We ran PET-MAD-S 1.6 (machine-learned potential) on Ta₃Ti₃Ge₂ [R32] (superlattice with 1/1 periodicity) and found that its volume is 16 Å³ per atom.
We ran PET-MAD-S 1.6 (machine-learned potential) on Ag4PtAu [P-3m1] (3 + 3 superlattice) and found that its volume is 17 Å³ per atom.